| compound | symmetry | system | functional | remark | ΔHf (EF = E_VBM + Eg/2) [eV] |
|---|---|---|---|---|---|
| Sr4Se3S | No. 166 | S vacancy, at the allowed chemical potentials that minimize its formation energy | r2SCAN+rVV10 with HSE06 band edges | further charges may be stable | -0.56 |
| Ge7Si25 | No. 1 | As replacing Ge, Wyckoff 1a (1.0, 0.99, 0.25), at the chemical potential limit that most favors the defect | r2SCAN with HSE06 band edges | - | 0.40 |
| Zn5Se4S | R3m | F on Se's site, site 3a at 0 0 0.15, in the growth that favours it most | r2SCAN with HSE06 band edges | - | 1.12 |
| Ta2Pt3Se8 | Pbam | interstitial Pt, in the growth that favours it most | r2SCAN with HSE06 band edges | - | 2.04 |
| Ag2SnTeS2 | No. 44 | Sb replacing Sn, at the allowed chemical potentials that minimize its formation energy | r2SCAN+rVV10 with HSE06 band edges | - | 0.59 |
| Ta2RuPtSn2 | No. 122 | interstitial H, at the allowed chemical potentials that minimize its formation energy | r2SCAN with HSE06 band edges | - | 1.08 |
| Ag2Al2TeSe3 | No. 5 | F replacing Se, growth environment most conducive to this defect, lattice site 4c (0.25, 0.27, 0.71) | r2SCAN+rVV10 with HSE06 band edges | - | 1.85 |
| Cd2SnSiAs4 | No. 82 | Al replacing Si, at the allowed chemical potentials that minimize its formation energy | r2SCAN+rVV10 with HSE06 band edges | - | 0.29 |
| CdZn3Se4 | No. 115 | Se-on-Zn antisite, 1d site at (0, 0, 0.5), at the chemical potential limit giving the lowest defect formation energy | r2SCAN+rVV10 with HSE06 band edges | - | 1.70 |
| BiCuO2 | P21/m | N on O's site, site 2e at 0.8 0.25 0.92, in the growth that favours it most | r2SCAN+rVV10 with HSE06 band edges | - | 2.97 |
| strontium thioaluminate | No. 70 | S vacancy, 32h site at (0.0, 0.25, 0.67), under the most favorable growth conditions for the defect | r2SCAN with HSE06 band edges | further charges may be stable | 1.77 |
| barium antimonate | No. 162 | interstitial H, at the allowed chemical potentials that minimize its formation energy | r2SCAN with HSE06 band edges | further charges may be stable | 0.07 |
| AgCu2SbS4 | No. 121 | W replacing Sb, at the allowed chemical potentials that minimize its formation energy | r2SCAN with HSE06 band edges | - | 0.76 |
| yttrium aluminum garnet (YAG) | - | La replacing Al, Wyckoff 16a (0, 0, 0), at the chemical potential limit that most favors the defect | r2SCAN with HSE06 band edges | further charges may be stable | 3.08 |
| CsGaSe3 | No. 14 | Ga vacancy, at the allowed chemical potentials that minimize its formation energy | r2SCAN+rVV10 with HSE06 band edges | further charges may be stable | 0.76 |
| CdGeAsP | No. 24 | Al replacing Ge, at the allowed chemical potentials that minimize its formation energy | r2SCAN with HSE06 band edges | - | 0.33 |
| Be2Si2AsP3 | No. 5 | Nb replacing Si, at the allowed chemical potentials that minimize its formation energy | r2SCAN with HSE06 band edges | - | 2.65 |
| BiSnSbO6 | No. 163 | O vacancy, at the allowed chemical potentials that minimize its formation energy | r2SCAN with HSE06 band edges | further charges may be stable | 1.64 |
| cordierite (Mg2Al4Si5O18) | - | B replacing Si, Wyckoff 4a (0, 0, 0.25), at the chemical potential limit that most favors the defect | r2SCAN with HSE06 band edges | further charges may be stable | 1.22 |
| Cu3PSe2S2 | No. 31 | S self-interstitial, at the allowed chemical potentials that minimize its formation energy | r2SCAN with HSE06 band edges | further charges may be stable | 1.91 |
| herzenbergite (tin monosulfide) | - | Cl replacing S, at the allowed chemical potentials that minimize its formation energy | r2SCAN+rVV10 with HSE06 band edges | further charges may be stable | 0.39 |
| wurtz-stannite AgCd2GaS4 | - | Ga-on-Cd antisite, at the allowed chemical potentials that minimize its formation energy | r2SCAN with HSE06 band edges | further charges may be stable | 0.05 |
| Na2Sb4O7 | No. 15 | Mg replacing Na, at the allowed chemical potentials that minimize its formation energy | r2SCAN with HSE06 band edges | - | 0.95 |
| β-beryllium oxide | - | Li replacing Be, at the allowed chemical potentials that minimize its formation energy | r2SCAN with HSE06 band edges | further charges may be stable | -0.99 |